## ordered Hf₀.₂₅Ti₀.₇₅O₂ [Immm]
r²SCAN results
energy of mixing from TiO2 and HfO2 in the P42/mnm structure: 19.49 meV/atom